Within PBEsol, diffusion of the interstitial F along the (112)[1-10] symmetric tilt grain boundary in θ-CuAl2 (remark: not checked against measurements) is found to have an E_seg relative to the same defect in bulk CuAl2 (negative = bound) of -0.26 eV.